First-principles data

We ran PBEsol on HSE06 geometries on In on Si's site next to interstitial Si in diamond cubic Si [Fd-3m] (charge 0, spin 1/2, about Cs symmetry, nucleus: Si with 4 Si at 2.35 to 2.40 Å, 2.73 Å from the atom with the most spin) (remark: probably depends on the cell's size; rough, as it's sensitive to the k-mesh; the isotropic part lacks core polarization) and found that its ²⁹Si isotropic hyperfine coupling constant is -3.89 MHz and its axial component b of the ²⁹Si hyperfine tensor (A∥ = a + 2b) is 0.29 MHz.